Simulation summary

GGA-PBEsol gives cobalt substituting for silver in NaY2AgSe4 in No. 10 (1 in 4) a net spin moment of the cell of 2 μB and a largest spin moment on one atom of 1.768 μB. r²SCAN+D3(BJ) gives Ag substituting for Cd in Cd2OSe in I-42d (1 in 16) a net spin moment of the cell of 1 μB and a largest spin moment on one atom of 0.223 μB. vdW-DF2 predicts that germanium substituting for aluminum (next to 2 Co and 6 Fe) in FeCoAl2 in No. 51 (1 in 16) (remark: doubtful: the result may owe much to the strain of another method's geometry) has a net spin moment of the cell of 2.33 μB and a largest spin moment on one atom of 1.044 μB. rVV10 gives nitrogen substituting for oxygen (site 2 of 3) in Mg2CdSn3O6 in No. 1 (1 in 12) (remark: doubtful: it relaxed to a cell whose proportions differ from the given one's by over 8%) a net spin moment of the cell of 0.908 μB and a largest spin moment on one atom of 0.279 μB. HLE16 gives a neutral cadmium vacancy defect (site 1 of 2) in CdO in No. 59 (24-atom cell) a net spin moment of the cell of 2 μB and a largest spin moment on one atom of 0.681 μB. r²SCAN predicts that antimony substituting for cobalt in double perovskite Sr2CoTeO6 (1 in 4) has a net spin moment of the cell of 8 μB and a largest spin moment on one atom of 2.494 μB. DD-r²SCANH gives germanium substituting for boron in RbBC4N4 in No. 88 (1 in 4) a net spin moment of the cell of 1 μB. r²SCAN+rVV10 predicts that silver substituting for calcium in cubic pyrochlore Ca2Ta2O7 (1 in 8) has a net spin moment of the cell of 1 μB and a largest spin moment on one atom of 0.406 μB. HSE06 gives lead substituting for indium (site 2 of 3) in In3Al4As5Sb2 in No. 8 (1 in 9) (remark: doubtful) a net spin moment of the cell of 0.500 μB and a largest spin moment on one atom of 0.066 μB. r²SCAN+rVV10 gives neutral interstitial manganese in FrMnBr3 in No. 194 (30-atom cell) (remark: not the ground state) a net spin moment of the cell of 33 μB and a largest spin moment on one atom of 4.541 μB. MGGAC gives S substituting for Br in Y3O4Br in Cmcm (1 in 4) a net spin moment of the cell of 1.016 μB and a largest spin moment on one atom of 0.501 μB. r²SCAN gives neutral interstitial titanium in Ti2Pd2InSb in No. 43 (24-atom cell) (remark: doubtful: the moment doesn't fit the electron count, so bands are partly filled on this k-mesh) a net spin moment of the cell of 3.889 μB and a largest spin moment on one atom of 1.391 μB. HISS predicts that a neutral La-on-Fe antisite (site 2 of 2) in CaLa3Fe4O12 in Pm (40-atom cell) has a net spin moment of the cell of 31 μB and a largest spin moment on one atom of 4.162 μB. r²SCAN predicts that Cl substituting for F in CrNiF6 in R-3 (1 in 24) has a net spin moment of the cell of 0.000 μB and a largest spin moment on one atom of 1.848 μB. r²SCAN+D4 predicts that a neutral potassium vacancy defect (next to 2 Cs, 4 Cu, 5 K and 4 P) in CsK3Cu2P2 in No. 6 (32-atom cell) has a net spin moment of the cell of 1 μB and a largest spin moment on one atom of 0.059 μB. GGA-PBEsol gives a neutral gallium-on-tellurium antisite defect in ZnInGaSe3Te in No. 1 (35-atom cell) a net spin moment of the cell of 1 μB and a largest spin moment on one atom of 0.143 μB. r²SCAN gives a neutral phosphorus-on-indium antisite defect (next to 2 P and 2 Sb) in In5AlP4Sb2 in No. 25 (24-atom cell) a net spin moment of the cell of 0.000 μB and a largest spin moment on one atom of 0.000 μB. r²SCAN+D3(BJ)-ATM gives a neutral strontium vacancy defect (next to 4 H and 5 O) in Sr2AlO3H in No. 107 (35-atom cell) a net spin moment of the cell of 2 μB and a largest spin moment on one atom of 0.215 μB. BEEF-vdW predicts that Mn substituting for Ge in Cd2GeAs4 in Pnma (1 in 4) (remark: doubtful: the moment doesn't fit the electron count, so bands are partly filled on this k-mesh) has a net spin moment of the cell of 3.401 μB and a largest spin moment on one atom of 3.535 μB. GGA-PBEsol gives a neutral Cd vacancy (site 2 of 5) in Cd7HgS7Se in Cm (32-atom cell) (remark: doubtful) a net spin moment of the cell of 0.324 μB and a largest spin moment on one atom of 0.061 μB. r²SCAN predicts that a neutral magnesium vacancy defect (next to 4 Te) in Mg4STe3 in No. 25 (32-atom cell) has a net spin moment of the cell of 2 μB and a largest spin moment on one atom of 0.284 μB. GGA-PBEsol predicts that a neutral arsenic vacancy defect (site 2 of 5) in InAl5As5Sb in No. 8 (36-atom cell) (remark: doubtful) has a net spin moment of the cell of 0.244 μB and a largest spin moment on one atom of 0.022 μB. r²SCAN predicts that titanium substituting for zinc in kesterite Cu2ZnGeS4 in No. 82 (1 in 4) has a net spin moment of the cell of 2 μB and a largest spin moment on one atom of 1.292 μB. r²SCAN+rVV10 gives neutral interstitial fluorine in MgV2O2F6 in No. 5 (33-atom cell) a net spin moment of the cell of 5 μB and a largest spin moment on one atom of 0.799 μB. r²SCAN+D3(BJ) predicts that arsenic substituting for tellurium in B2 BaTe (1 in 16) (remark: doubtful: the moment doesn't fit the electron count, so bands are partly filled on this k-mesh) has a net spin moment of the cell of 0.778 μB and a largest spin moment on one atom of 0.394 μB. mTASK gives silicon substituting for vanadium in HfV2WO10 in No. 75 (1 in 4) (remark: doubtful: the run may have ended in a false, metastable or unconverged electronic or spin state) a net spin moment of the cell of 0.111 μB and a largest spin moment on one atom of 0.077 μB. r²SCAN gives a neutral aluminum vacancy defect (site 2 of 3) in InGaAl3P5 in No. 1 (40-atom cell) a net spin moment of the cell of 3 μB and a largest spin moment on one atom of 0.398 μB. HSE06 predicts that nitrogen substituting for oxygen (site 2 of 2) in Mg2VO3 in No. 71 (1 in 18) (remark: doubtful) has a net spin moment of the cell of 0.000 μB and a largest spin moment on one atom of 2.346 μB. GGA-PBEsol gives a neutral As vacancy in zircon-type ScAsO4 in I41/amd (36-atom cell) a net spin moment of the cell of 1 μB and a largest spin moment on one atom of 0.369 μB. AM05 gives phosphorus substituting for selenium (next to 4 Cd) in BeCd4Se5 in No. 82 (1 in 15) (remark: doubtful) a net spin moment of the cell of 0.005 μB and a largest spin moment on one atom of 0.001 μB. GGA-PBEsol predicts that cadmium substituting for lithium (site 3 of 3) in Li2NbO3 in No. 12 (1 in 12) (remark: doubtful) has a net spin moment of the cell of 0.498 μB and a largest spin moment on one atom of 0.038 μB. r²SCAN predicts that Gd substituting for In in CdIn2O4 in I41/amd (1 in 8) has a net spin moment of the cell of 7 μB and a largest spin moment on one atom of 6.905 μB.